Computed values

non-crystalline In-Ga oxide of metal composition In:Ga = 2:1, In atom (with a share of the trapped electrons; neighbours O at 2.09, 2.13 and 2.23 Å; nearest metal In at 2.83 Å; 3.17 Å from the defect) at interstitial H (charge -1; as a hydroxyl; nearest metals In at 2.8 Å, In at 2.9 Å, Ga at 2.9 Å, In at 3.0 Å and In at 3.1 Å) / r²SCAN (remark: not checked against measurements; a learned potential made the glass; metals trap two of the electrons, and in HSE06 such forms are almost never as stable as charge +1; includes a lasting rearrangement of the glass; without the cell's charged background, about 0.2 eV higher per unit of positive charge; with the core hole its sign may differ) / In 1s XPS binding energy shift (initial-state approximation) referenced to the mean of all In sites in the defect-free film 0.20 eV / initial-state contribution to the In 1s binding energy shift, referenced to the same atom with no defect present 0.17 eV